Computed values

potassium manganese oxide KMnO2 in C2/m, #12, bands: r2scan, kelvin: 600; r2SCAN+DMFT on the frontier bands at 600 K, paramagnetic; calculated electronic gap of the paramagnetic phase from dynamical mean-field theory applied to the frontier bands 5.6 eV; long-time local moment mz (frontier-band DMFT, PM phase) 4 Bohr magnetons; instantaneous local magnetic moment along one axis from DMFT on the frontier bands 3.99 Bohr magnetons
BaWSiN4 in I-4, #82; GGA-PBE; E_form -0.92 eV atom⁻¹
In2TiCl6 in Fm-3m; HSEsol; E_form -1.38 eV atom⁻¹
Y3SbSe6 in P21/m, #11; HSE; calculated band gap Eg 1.87 eV
potassium silver niobium sulfide KAg2NbS4 in Pma2, #28; HSE; calculated band gap Eg 2.36 eV
strontium silver phosphide SrAgP in P63/mmc, #194; HSEsol; E_form -0.84 eV atom⁻¹
O3-NaTiO2; HSE; calculated band gap Eg 2.03 eV
calcium yttrium sulfide CaY2S4 in I-42d, #122; HSE; calculated band gap Eg 3.12 eV
Mn2Cl5 in P21; r2SCAN+U; maximum local magnetic moment 4.43 Bohr magnetons; saturation magnetization 0.00 T; magnetic energy difference ΔE = E_other − EFM (lowest-energy other order) -6 meV per magnetic atom
thallium copper sulfide TlCuS in P4/nmm, #129; r2SCAN+rVV10; modulus of rigidity (G) 12.4 GPa; E 33.4 GPa
rubidium zinc indium phosphide RbZnIn2P3 in Ama2, #40; r²SCAN; average volume per atom 26.0 A^3/atom
scandium zirconium cobalt silicide ScZrCoSi2 in C2/m, #12; r²SCAN (remark: the magnetic order is undecided); total magnetic moment per atom 0.10 μ_B/atom